Hg2F5 [P-1] by HSE06 -> theoretical bandgap energy 1.65 eV
Cs2VPoSe2 [C2/m] by HSE06 -> theoretical bandgap energy 1.70 eV
Mg3Hf2ZrN6 [C2/m] by HSE06 -> theoretical bandgap energy 2.12 eV
CaAg2O4 [I41/a] by GW (G0W0@r²SCAN) -> theoretical bandgap energy 2.42 eV
Gd2GeCl2 [P-3m1] by HSE06 -> theoretical bandgap energy 0.45 eV
MgFeF6 [P-1] by r²SCAN+U -> theoretical bandgap energy 0.72 eV
CsRbRuF6 [P312] by HSE06 -> theoretical bandgap energy 2.53 eV
Sc3Au4Zn [P4/mmm] by r2SCAN -> theoretical bandgap energy 0.00 eV